{"compound": "NaAgAl2Se4", "space_group": "I-4, No. 82", "method": "r2SCAN", "remark": "doubtful: the cell and its end members may not have kept one structure", "energy of mixing from AgAlSe2 and NaAlSe2 in the I-42d structure [meV/atom]": 12.10}